At the LDA level, a neutral I vacancy in GeBrI (P3m1) (27-atom cell, from the pure elements) (remark: doubtful: it includes the strain energy of another functional's geometry) shows a ΔE_f of 2.87 eV. At the PBEsol level, the (001) surface of Mo (Im-3m) (7.8 Å film) shows an electron work function of 4.07 eV. Experimentally, it has a work function of 4.5 eV (single crystal, (001) face, thermionic emission). At the PBEsol level, the (112̄0) surface of AlGa₃P₂As₂ (#160) (9.8 Å thin film) shows a calculated E_gap of 0.75 eV. At the PBE+D3 level, the (001) surface of potassium fluoride (KF) (#225) (21.2 Å thin film) shows a valence band maximum below the vacuum level of 6.03 eV. Experimentally, KF (Fm-3m) has an ionisation energy of 10.44 eV (photoelectric threshold).